Computed values

Within hybrid DFT (HSE06), AlZn2PN4 (I-4) is found to have a HSE06 Fermi surface complexity factor for electrons of 1.6, an effective mass m* of electrons along the axis of smallest mass from the HSE06 hybrid functional of 0.36 mₑ, a me* (HSE06, heaviest direction) of 0.51 mₑ, a smallest HSE06 direct gap between the first and second conduction bands near the band edge of 0.02 eV, an assured electron Fermi-surface complexity factor Nv*K* at the HSE06 level of 1.6 and an assured HSE06 electron DOS effective mass of 0.54 mₑ.
In2Cd2O5 (R3m) was studied in hybrid DFT (HSE06), where its HSE06 Fermi surface complexity factor for electrons equals 1, its effective mass m* of electrons along the axis of smallest mass from the HSE06 hybrid functional equals 0.20 mₑ, its me* (HSE06, heaviest direction) equals 0.21 mₑ, its smallest HSE06 direct gap between the first and second conduction bands near the band edge equals 1.98 eV, its assured electron Fermi-surface complexity factor Nv*K* at the HSE06 level equals 1 and its assured HSE06 electron DOS effective mass equals 0.20 mₑ.
BeGeN2 (Pna21) was studied in hybrid DFT (HSE06), where its HSE06 Fermi surface complexity factor for electrons equals 1, its effective mass m* of electrons along the axis of smallest mass from the HSE06 hybrid functional equals 0.33 mₑ, its me* (HSE06, heaviest direction) equals 0.42 mₑ, its smallest HSE06 direct gap between the first and second conduction bands near the band edge equals 1.28 eV, its assured electron Fermi-surface complexity factor Nv*K* at the HSE06 level equals 1 and its assured HSE06 electron DOS effective mass equals 0.37 mₑ.
Within hybrid DFT (HSE06), Zn2CdO3 (Cc) is found to have a HSE06 Fermi surface complexity factor for electrons of 1, an effective mass m* of electrons along the axis of smallest mass from the HSE06 hybrid functional of 0.22 mₑ, a me* (HSE06, heaviest direction) of 0.22 mₑ, an assured electron Fermi-surface complexity factor Nv*K* at the HSE06 level of 1, an assured HSE06 electron DOS effective mass of 0.21 mₑ and a minimum vertical separation between the two lowest conduction bands near the CBM (HSE06, up to 5 eV) of 4.69 eV.
Within hybrid DFT (HSE06), CaSnO3 (Pnma) is found to have a HSE06 Fermi surface complexity factor for electrons of 1, an effective mass m* of electrons along the axis of smallest mass from the HSE06 hybrid functional of 0.37 mₑ, a me* (HSE06, heaviest direction) of 0.42 mₑ, a smallest HSE06 direct gap between the first and second conduction bands near the band edge of 2.61 eV, an assured electron Fermi-surface complexity factor Nv*K* at the HSE06 level of 1 and an assured HSE06 electron DOS effective mass of 0.39 mₑ.
CdMg2O3 (Cmc21) was studied in hybrid DFT (HSE06), where its HSE06 Fermi surface complexity factor for electrons equals 1, its effective mass m* of electrons along the axis of smallest mass from the HSE06 hybrid functional equals 0.35 mₑ, its me* (HSE06, heaviest direction) equals 0.35 mₑ, its assured electron Fermi-surface complexity factor Nv*K* at the HSE06 level equals 1, its assured HSE06 electron DOS effective mass equals 0.34 mₑ and its minimum vertical separation between the two lowest conduction bands near the CBM (HSE06, up to 5 eV) equals 4.06 eV.
ZrSi2O6 (C2/c) was studied in hybrid DFT (HSE06), where its HSE06 Fermi surface complexity factor for electrons equals 3.1, its effective mass m* of electrons along the axis of smallest mass from the HSE06 hybrid functional equals 3.89 mₑ, its me* (HSE06, heaviest direction) equals 15.08 mₑ, its smallest HSE06 direct gap between the first and second conduction bands near the band edge equals 0.00 eV, its assured electron Fermi-surface complexity factor Nv*K* at the HSE06 level equals 3.1 and its assured HSE06 electron DOS effective mass equals 11.18 mₑ.
Within hybrid DFT (HSE06), SrAuO2 (C2/m) is found to have a HSE06 Fermi surface complexity factor for electrons of 2.8, an effective mass m* of electrons along the axis of smallest mass from the HSE06 hybrid functional of 0.31 mₑ, a me* (HSE06, heaviest direction) of 1.72 mₑ, a smallest HSE06 direct gap between the first and second conduction bands near the band edge of 1.6 eV, an assured electron Fermi-surface complexity factor Nv*K* at the HSE06 level of 2.7 and an assured HSE06 electron DOS effective mass of 1.13 mₑ.
Within hybrid DFT (HSE06), Bi2Te2O7 (C2/m) is found to have a HSE06 Fermi surface complexity factor for electrons of 1.1, an effective mass m* of electrons along the axis of smallest mass from the HSE06 hybrid functional of 0.86 mₑ, a me* (HSE06, heaviest direction) of 1.65 mₑ, a smallest HSE06 direct gap between the first and second conduction bands near the band edge of 0.11 eV, an assured electron Fermi-surface complexity factor Nv*K* at the HSE06 level of 1.1 and an assured HSE06 electron DOS effective mass of 1.25 mₑ.
Mo2Zn3O9 (P21/m) was studied in hybrid DFT (HSE06), where its HSE06 Fermi surface complexity factor for electrons equals 0.8, its effective mass m* of electrons along the axis of smallest mass from the HSE06 hybrid functional equals 3.07 mₑ, its me* (HSE06, heaviest direction) equals 11.71 mₑ, its smallest HSE06 direct gap between the first and second conduction bands near the band edge equals 0.08 eV, its assured electron Fermi-surface complexity factor Nv*K* at the HSE06 level equals 0.8 and its assured HSE06 electron DOS effective mass equals 3.51 mₑ.
Within hybrid DFT (HSE06), Ta2SnO6 (C2/c) is found to have a HSE06 Fermi surface complexity factor for electrons of 6.2, an effective mass m* of electrons along the axis of smallest mass from the HSE06 hybrid functional of 1.57 mₑ, a me* (HSE06, heaviest direction) of 4.77 mₑ, a smallest HSE06 direct gap between the first and second conduction bands near the band edge of 0.15 eV, an assured electron Fermi-surface complexity factor Nv*K* at the HSE06 level of 5.9 and an assured HSE06 electron DOS effective mass of 6.75 mₑ.
Within hybrid DFT (HSE06), Bi2Sr3BaO (I4mm) is found to have a HSE06 Fermi surface complexity factor for electrons of 1.4, an effective mass m* of electrons along the axis of smallest mass from the HSE06 hybrid functional of 0.16 mₑ, a me* (HSE06, heaviest direction) of 0.98 mₑ, a smallest HSE06 direct gap between the first and second conduction bands near the band edge of 0.62 eV, an assured electron Fermi-surface complexity factor Nv*K* at the HSE06 level of 1.4 and an assured HSE06 electron DOS effective mass of 0.27 mₑ.